DFT results

CuAu-I ordered InGaAs2 (P-4m2), Be on Ga's site next to Te on As's site, In and Ga in alternate (001) planes (the real alloy is mostly random), charge 0 by r2SCAN meta-GGA → Bader charge of As (mean over 2 atoms 4.3 Å from the defect's centre) -0.69 e, Bader charge of In (mean over 2 atoms 5.0 Å from the defect's centre) 0.70 e, Bader charge of Ga (one atom 5.1 Å from the defect's centre) 0.68 e, Bader charge of As (one atom 5.6 Å from the defect's centre) -0.69 e